First-principles data

When Mo on Ti's site in amorphous Ti35Al15N50 (mean over sites) is calculated with RPBE on r²SCAN geometries (remark: not checked against measurements; a learned potential made the glass; some hops differ from the host atom's; sites were chosen for an easy hop of the host's atom), the defect-pair binding energy with a neighbouring V_Ti (positive: attractive, negative: repulsive) is -0.04 eV.